monoclinic AlGa2B2P5 [Cm] / HSE06 (remark: doubtful: it includes the strain energy of another functional's geometry) / energy of mixing from Ga2Al3P5 and Ga2B3P5 in the Cm structure: 55.68 meV/atom